DFT results

HSE06 hybrid DFT gives a near-interface V_Si at SiO2/4H-SiC(11-20) (0.7 Å into 4H-SiC from interface 1, site bonded to 3 C + 1 O) (remark: one site in one model; a metastable level; this method missed its lab check) a vertical level above valence band of 4H-SiC (charge -2 to -3) of 3.49 eV, a relaxation energy after the vertical transition (charge -2 to -3) of 0.44 eV, a vertical level above valence band of 4H-SiC (charge -3 to -2) of 2.62 eV, a relaxation energy after the vertical transition (charge -3 to -2) of 0.43 eV and a mass-weighted displacement ΔQ between the charge states (-2/-3) of 1.0 amu^½ Å.